ZrN (100)/1L phosphorene contact by r2SCAN+rVV10 -> unrelaxed work of separation 1.45 J/m², spacing 2.90 Å, work function of the contact 2.21 eV, change of vacuum level on adding the sheet 2.01 eV
P63/mmc MoSe2 (0001)/R-3 CrCl3 (0001) by r2SCAN+rVV10 -> work of separation 0.280 J/m², shortest distance across 3.72 Å, interface dipole -0.00876 eV